Computed values

Crystal  Space group  Theory  Electron effective mass m* [m_e]
CsNaLi2Sn2S4  Cm  PBEsol  0.45
GaBiIn2S6  Cm  r2SCAN+D3(BJ)  0.59